HSE06 on r2SCAN geometries gives an O atom (bonded to 1 In, 1 Ga and 1 Zn; 3.44 Å from the defect) at interstitial H (charge +1; as a hydroxyl; nearest metals In at 2.6 Å, In at 2.6 Å, In at 3.0 Å, Ga at 3.2 Å and In at 3.8 Å) in amorphous In-Ga-Zn oxide (In:Ga:Zn = 3:1:1) (remark: such values missed their lab check; a learned potential made the glass) a ¹⁷O C_Q of -3.86 MHz.